With DFT (r2SCAN), we obtain for MgHfO3 in R-3, rhombohedral an atomisation energy per atom including spin-orbit effects of 6.66 eV per atom. With r²SCAN+rVV10, we obtain for C4H12FNO4Os in Aem2, orthorhombic an atomisation energy per atom including spin-orbit effects of 4.16 eV per atom. With DFT (r2SCAN), we obtain for Li2Pt3S4 in P21/c, monoclinic an atomisation energy per atom including spin-orbit effects of 4.17 eV per atom. Calculations on CaZn2IrO6 in C2/c, monoclinic with DFT (r2SCAN) yield an atomisation energy per atom including spin-orbit effects of 4.44 eV per atom.